Task: estimate the r²SCAN result for Ti2ZnN (No. 63).
Answer: lowest principal value of ρ_e-ph at 300 K from r2SCAN with any correction for spin-orbit interaction 38.21 μΩ-cm

Q: What does r2SCAN+rVV10 give for HgGa4As4Se (No. 160)?
A: The BTE-calculated LTC along the a axis at 300 K using r2SCAN is 5.11 W/(m K), the b-axis κ_l at T = 300 K obtained by solving the BTE with the r²SCAN functional is 5.11 W/(m K), the κ_ph ∥ c (300 K, BTE, r2SCAN) is 0.91 W/(m K), the phonon mean free path at 50% cumulative lattice thermal conductivity at 300 K (BTE, r2SCAN) is 18.3 nm, the isotope-pure κ_ph at T = 300 K, averaged over directions (BTE, r2SCAN) is 3.76 W/(m K) and the Γ_4ph/Γ_total of heat-carrying phonons at 300 K (r2SCAN, BTE) is 18.4 %.

Task: estimate the RPBE against the same structure relaxed again result for Fe3Al (Fm-3m) (compare: structure).
Answer: RPBE energy above the lower-energy polymorph in the attempt's report 23 meV per atom

Q: What does vdW-DF-cx give for HfSb (No. 63)?
A: The volume is 22.4 Å³ per atom.

Task: estimate the r2SCAN, averaged at 300 K, over all directions result for cubic strontium stannate.
Answer: direction-averaged hole mass 1.88 m_e

Q: What does r2SCAN+rVV10 give for TbBi (Fm-3m)?
A: The crystallographic density D_x is 9.78 g/cm³, the decomposition energy (negative if stable) is -267 meV per atom and the total DOS at the Fermi energy is 0.12 per eV per atom.

Task: estimate the r²SCAN result for Heusler ScNi2Sn.
Answer: crystallographic density D_x 7.79 g/cm³, decomposition energy (negative if stable) 8 meV per atom, cohesive energy 4.65 eV per atom and total DOS at the Fermi energy 0.57 per eV per atom

Q: What does r2SCANh give for Ca2SnO4 (Pbam)?
A: The ε_s is 11.3.